Computed values

ordered Hf0.5Zr0.5O2 (Pc, No. 7), Al_Hf-H_i pair, polar orthorhombic phase, Hf and Zr in alternate (001) planes, charge -2, C1 symmetry, local vibrational mode: the 2nd highest of 3
functional: r2SCAN
isotope shift of the harmonic wavenumber (D in place of the defect's H): -306.3 cm-1
harmonic H/D wavenumber ratio (D in place of the defect's H): 1.352

hexagonal GaN, F_N-H_i pair, charge +1, C1 symmetry, local vibrational mode: the 2nd highest of 4
functional: r2SCAN
isotope shift of the harmonic wavenumber (D in place of the defect's H): -272.3 cm-1
harmonic H/D wavenumber ratio (D in place of the defect's H): 1.349

diamond cubic Si (Fd-3m), B on Si's site next to Pt on Si's site, charge 0, Cs but nearly C3v symmetry, local vibrational mode: the highest of 2, mainly a stretch of Si-B
functional: r2SCAN
isotope shift of the harmonic wavenumber (¹⁰B in place of ¹¹B at the defect's B): 23.2 cm-1
isotope shift of the harmonic wavenumber (³⁰Si in place of ²⁸Si at a Si 2.05 Å from the defect's B): -3.4 cm-1

2H-MoS2, C_S-V_S pair, 2H polytype, at the measured lattice, charge -2, C3v symmetry, local vibrational mode: the 2nd highest of 2
functional: r2SCAN
isotope shift of the harmonic wavenumber (¹³C in place of ¹²C at the defect's C): -13.1 cm-1

α-quartz SiO2 (P3221), F on O's site next to P on Si's site, charge 0, C1 symmetry, local vibrational mode: the 2nd highest of 3, mainly a stretch of Si-F, in a phonon gap
functional: r2SCAN
remark: its lab check passed, but had no case like this
isotope shift of the harmonic wavenumber (³⁰Si in place of ²⁸Si at a Si 1.57 Å from the defect's F): -12.8 cm-1

4H-SiC, C_i-H_i pair, 4H polytype, charge -1, C1 symmetry, local vibrational mode: the 5th highest of 7 found about its light atoms, mainly a stretch of Si-C
functional: r2SCAN
remark: further local modes may be missing
isotope shift of the harmonic wavenumber (¹³C in place of ¹²C at the defect's C): -8.2 cm-1
isotope shift of the harmonic wavenumber (¹³C in place of ¹²C at a C 1.46 Å from the defect's C): -16.0 cm-1

rutile (TiO2), H_i-H_i pair, charge +2, C1 symmetry, local vibrational mode: the 2nd highest of 4, mainly a stretch of O-H
functional: r2SCAN
remark: the perfect host has unstable modes in r2SCAN
isotope shift of the harmonic wavenumber (D in place of H at both of the defect's H): -951.0 cm-1
harmonic H/D wavenumber ratio (D in place of H at both of the defect's H): 1.374
isotope shift of the harmonic wavenumber (¹⁸O in place of ¹⁶O at an O 0.98 Å from the defect's H): -11.1 cm-1

monoclinic HfO2 (P21/c, No. 14), C_i, charge +2, C1 symmetry, local vibrational mode: the 3rd highest of 3, mostly of atoms other than the defect's C
functional: r2SCAN
remark: its lab check passed, but had no case like this; may lie within the host's longitudinal optical band
isotope shift of the harmonic wavenumber (¹³C in place of ¹²C at the defect's C): -3.4 cm-1

β-Si3N4, O_i-O_i pair, charge 0, C1 symmetry, local vibrational mode: the 2nd highest of 2 found about its light atoms, in a phonon gap
functional: r2SCAN
remark: its lab check passed, but had no case like this; further local modes may be missing; may lie within the host's longitudinal optical band
isotope shift of the harmonic wavenumber (¹⁵N in place of ¹⁴N at the defect's N): -8.0 cm-1

c-BAs, H_i-H_i pair, charge 0, C3v symmetry, local vibrational mode: the 5th highest of 6, a bend or wag of H across its bonds to As and B, 2-fold degenerate, in a phonon gap
functional: r2SCAN
remark: its lab check passed, but had no case like this; the cell may be too small
isotope shift of the harmonic wavenumber (D in place of H at both of the defect's H): -128.7 cm-1
harmonic H/D wavenumber ratio (D in place of H at both of the defect's H): 1.293

zinc-blende GaAs (F-43m), C on As's site next to interstitial H, charge 0, C3v symmetry, local vibrational mode: the 2nd highest of 4, a bend or wag of H across its bond to C, 2-fold degenerate
functional: r2SCAN
isotope shift of the harmonic wavenumber (¹³C in place of ¹²C at the defect's C): -5.4 cm-1

ZB InP, Si_In-V_In pair, charge -2, Cs symmetry, local vibrational mode: the highest of 6 found about its light atoms, mainly a stretch of P-Si
functional: r2SCAN
remark: further local modes may be missing
isotope shift of the harmonic wavenumber (³⁰Si in place of ²⁸Si at the defect's Si): -9.0 cm-1

rutile SnO2, V_O-H_i pair, charge +1, C2v symmetry, local vibrational mode: the highest of 3
functional: r2SCAN
remark: the H fills the vacancy
isotope shift of the harmonic wavenumber (D in place of the defect's H): -271.6 cm-1
harmonic H/D wavenumber ratio (D in place of the defect's H): 1.334
isotope shift of the harmonic wavenumber (¹⁸O in place of ¹⁶O at an O 2.56 Å from the defect's H): -2.0 cm-1

α-Al2O3, C_Al-N_O pair, charge 0, C1 symmetry, local vibrational mode: the 3rd highest of 3
functional: r2SCAN
remark: its lab check passed, but had no case like this
isotope shift of the harmonic wavenumber (¹⁵N in place of ¹⁴N at the defect's N): -10.2 cm-1
isotope shift of the harmonic wavenumber (¹³C in place of ¹²C at the defect's C): -4.4 cm-1

zinc-blende Si0.5Ge0.5, V_Si-H_i pair, an ordered alloy, charge +1, C3v symmetry, local vibrational mode: the highest of 2, mainly a stretch of Ge-H
functional: r2SCAN
remark: a nearby empty level may soften the modes too much; the cell may be too small
isotope shift of the harmonic wavenumber (D in place of the defect's H): -572.6 cm-1
harmonic H/D wavenumber ratio (D in place of the defect's H): 1.405

wurtzite AlN (P63mc, No. 186), B_Al-H_i pair, charge -1, Cs symmetry, local vibrational mode: the 2nd highest of 5, a bend or wag of H across its bond to B
functional: r2SCAN
isotope shift of the harmonic wavenumber (D in place of the defect's H): -468.1 cm-1
harmonic H/D wavenumber ratio (D in place of the defect's H): 1.387

h-BN, B_N-H_i pair, at the measured lattice, charge +1, Cs symmetry, local vibrational mode: the highest of 2, mainly a stretch of B-H
functional: r2SCAN
isotope shift of the harmonic wavenumber (D in place of the defect's H): -535.3 cm-1
harmonic H/D wavenumber ratio (D in place of the defect's H): 1.338
isotope shift of the harmonic wavenumber (¹⁰B in place of ¹¹B at the defect's B): 7.7 cm-1

C (Fd-3m, No. 227), C_i-C_i pair, charge +1, C2h symmetry, local vibrational mode: the 3rd highest of 5 found about its light atoms, shared by the defect's C and C
functional: r2SCAN
remark: the defect has a further local mode, which wasn't calculated
isotope shift of the harmonic wavenumber (¹³C in place of ¹²C at both of the defect's C): -49.1 cm-1

rock-salt MgO, B_Mg-Ti_Mg pair, charge +2, C1 but nearly Cs symmetry, local vibrational mode: the highest of 4
functional: r2SCAN
remark: its lab check passed, but had no case like this
isotope shift of the harmonic wavenumber (¹⁰B in place of ¹¹B at the defect's B): 42.1 cm-1

Ga1 In1 O4 Zn1 (P2/m, No. 10), Al_Ga-Si_Ga pair, Ga and Zn ordered in rows, charge +1, C1 but nearly Cs symmetry, local vibrational mode: the 4th highest of 6
functional: r2SCAN
remark: its lab check passed, but had no case like this
isotope shift of the harmonic wavenumber (³⁰Si in place of ²⁸Si at the defect's Si): -1.3 cm-1

zinc-blende AlAs, O_As-H_i pair, charge 0, Cs symmetry, local vibrational mode: the 5th highest of 10 found about its light atoms
functional: r2SCAN
remark: further local modes may be missing
isotope shift of the harmonic wavenumber (¹⁸O in place of ¹⁶O at the defect's O): -12.3 cm-1

zinc-blende ZnS, Na_Zn-H_i pair, charge 0, C3v symmetry, local vibrational mode: the highest of 8, mainly a stretch of S-H
functional: r2SCAN
isotope shift of the harmonic wavenumber (D in place of the defect's H): -740.4 cm-1
harmonic H/D wavenumber ratio (D in place of the defect's H): 1.393
isotope shift of the harmonic wavenumber (³⁴S in place of ³²S at an S 1.35 Å from the defect's H): -2.3 cm-1

monoclinic ZrO2, C_O-H_i pair, charge +1, at a 3-fold site of O, C1 symmetry, local vibrational mode: the 2nd highest of 3, a bend or wag of H across its bond to C
functional: r2SCAN
isotope shift of the harmonic wavenumber (D in place of the defect's H): -349.3 cm-1
harmonic H/D wavenumber ratio (D in place of the defect's H): 1.341
isotope shift of the harmonic wavenumber (¹³C in place of ¹²C at the defect's C): -2.9 cm-1
isotope shift of the harmonic wavenumber (¹⁸O in place of ¹⁶O at an O 1.50 Å from the defect's C): -3.2 cm-1

bixbyite In2O3, H_i, charge +1, C1 symmetry, local vibrational mode: the 2nd highest of 4, a bend or wag of H across its bond to O
functional: r2SCAN
isotope shift of the harmonic wavenumber (D in place of the defect's H): -286.6 cm-1
harmonic H/D wavenumber ratio (D in place of the defect's H): 1.382